monoclinic arsenic tritelluride, Pb$_{\mathrm{Te}}$ (site 3 of 3), 1 out of 18; PET-OMat-S (machine-learned potential) (remark: doubtful: it includes the strain energy of another functional's geometry); substitution energy E$_{sub}$: 0.8 eV
RbNaCdO2, (001) film, about 7 Å thick (on the ordered crystal's own axes), with K for the outermost Rb; hybrid DFT (HSE06); CBM depth below vacuum: 2.0 eV
Cd2SiGePAs3 (P1); DFT (r2SCAN); bulk modulus B$_0$: 68 GPa
titanium monosilicide (TiSi) (Cmmm, orthorhombic), (100) slab, slab thickness = 12.6 Å; DFT (r2SCAN); surface energy per unit area: 1.6 J m⁻²
Al1 Cr1 Fe1 W1 (F$\bar{4}$3m, cubic); PBEsol+SOC; total magnetic moment per atom: 0.2 μB/atom
Mn1 O4 Pd1 (P2$_1$/c, monoclinic), V$_{\mathrm{Pd}}$ (q = 0), 36 atoms per supercell, pure elements as reference; DFT (r2SCAN); defect formation enthalpy ΔH$_f$: 5.6 eV
Hg3ZnSe4 (I-42m), (100) surface, 9.0 Å film; DFT (r2SCAN); CBM depth below vacuum: 5.1 eV
Bi2InO4F (C2/m), (010) surface, 3.4 Å film; vdW-DF-cx; computed VBM–CBM gap: 3.4 eV
W2NCl8 (P-1), C substituting for N, 1 in 4; rVV10; substitution energy E$_{sub}$: 2.0 eV
ordered AlP$_{0.25}$As$_{0.25}$Sb$_{0.5}$ (Cm, monoclinic); DFT-PBEsol; hole eff. mass (directional harmonic avg.): 0.222 m_e; G$_{Hill}$: 34.46 GPa; aggregate Young's modulus Y (VRH): 87.77 GPa; Poisson's ratio (Voigt–Reuss–Hill average): 0.274; H$_V$ (empirical estimate): 5.203 GPa
MnCu3Al6 (P3m1), (11-20) surface, 8.2 Å film; DFT (r2SCAN) (remark: doubtful); spin polarisation of the electronic states near the Fermi level: -35.77 %
SrTlSCl (R3m), N substituting for S, 1 in 7; TASK; net spin magnetic moment per cell: 0.986 μB